Simulation summary

La2ScInO6 (P2_1/c), (010) slab, 8.5 Å thick | HSE | calculated smallest direct gap 4.065 eV
CsRbZn2P2 (P-3m1), K replacing Cs, 1 of 4 replaced | rev-vdW-DF2 | calculated widest gap near the Fermi level 0.366 eV | calculated gap between filled and empty levels 0.366 eV
Y8SiBi3Te4 (R-3m), neutral vacancy on the Y sublattice (next to 3 Bi and 3 Te), 32-atom host supercell, chemical potentials taken from the elemental phases | HSE (remark: doubtful: it includes the strain energy of another functional's geometry) | formation energy 1.64 eV
titanous chloride (C2/c) | r2SCAN+D3(BJ)-ATM | largest spin moment on one atom 0.826 μB